Computed values

We ran r2SCAN on VTi3Si2Ge2 (Pm) and found that its computed band-gap energy is 0.00 eV.

When SnPbGe2CSi3 (Pm) is calculated with LDA, the computed band-gap energy is 0.00 eV.

When Sr2AuBiO6 (C2/m) (+0.8% biaxial strain in the (010) plane) is calculated with HSE06, the computed band-gap energy is 2.92 eV.

We ran HSE06 on Zn2AlNO2 (Cmc21) and found that its computed band-gap energy is 3.27 eV.

When Ni2AuCu (Cmmm) is calculated with LDA+SOC, the computed band-gap energy is 0.00 eV.

When MgZn5CdS7 (Cm) is calculated with HSE06, the computed band-gap energy is 3.13 eV.

When TeSeO4 (Pmc21) is calculated with LDA, the computed band-gap energy is 3.33 eV.

When B2 IrAl (Pm-3m) (+2.25% biaxial strain in the (110) plane, other dimensions held) is calculated with HSE06, the computed band-gap energy is 0.00 eV.

We ran PBE0 on Sr3VPO8 (R3m) (at 2.5 GPa) and found that its computed band-gap energy is 6.47 eV.

When CoNi3Ga4Ge4 (I-42m) is calculated with r2SCAN+rVV10, the computed band-gap energy is 0.00 eV.

When MnFe2Co3 (P4/mmm) is calculated with LDA (VWN), the computed band-gap energy is 0.00 eV.

When NaPN2 (Fd-3m) is calculated with PBEsol0, the computed band-gap energy is 2.22 eV.